Simulation summary

With hybrid DFT (HSE06), we obtain for a regular Si-Si bond near the interface of SiO2 on Si(001) (0.2 Å into the amorphous SiO2 from interface 2, total charge 0, reaction: Si-Si + H2 → Si-H + H-Si) (remark: one path at one site in one model; not checked against measurements) an energy of the initial state relative to the neutral site alone and H2 in the gas of 0.40 eV and an energy of the final state relative to the neutral site alone and H2 in the gas of 0.68 eV.

Calculations on an O vacancy near the interface of SiO2 on Si0.75Ge0.25(001) strained to Si (0.9 Å into the Si0.75Ge0.25 from interface 1, total charge 0, reaction: Si-Si + H2 → Si-H + H-Si) with hybrid DFT (HSE06) (remark: one path at one site in one model; the reactants have a lower arrangement; not checked against measurements) yield an energy of the initial state relative to the neutral site alone and H2 in the gas of 0.18 eV.

Calculations on an O vacancy near the interface of amorphous SiO2 on amorphous InGaZnO4 (model 2) (1.8 Å into the amorphous SiO2 from interface 1, total charge 0, reaction: Si-Si + H2 → Si-H + H-Si) with HISS (remark: one path at one site in one model; may include a change elsewhere in the stack; not checked against measurements) yield an energy of the initial state relative to the neutral site alone and H2 in the gas of 0.11 eV, an energy of the transition state relative to the neutral site alone and H2 in the gas of 1.82 eV and an energy of the final state relative to the neutral site alone and H2 in the gas of -2.00 eV.

With hybrid DFT (HSE06), we obtain for a regular Si-Si bond near the interface of SiO2 on Si0.5Ge0.5(001) strained to Si (1.6 Å into the Si0.5Ge0.5 from interface 1, total charge 0, reaction: Si-Si + H2 → Si-H + H-Si) (remark: one path at one site in one model; the reactants have a lower arrangement; not checked against measurements) an energy of the initial state relative to the neutral site alone and H2 in the gas of 0.80 eV.

Calculations on regular In-O bond near the a-Al2O3/a-In3GaZn2O8 interface (3.3 Å into the amorphous In3GaZn2O8 from interface 2, total charge 0, reaction: In-O + H2 → In-H + H-O) with hybrid DFT (HSE06) (remark: one path at one site in one model; the bonds that change differ from those named; an end point may not be fully relaxed; not checked against measurements) yield an energy of the initial state relative to the neutral site alone and H2 in the gas of 0.60 eV.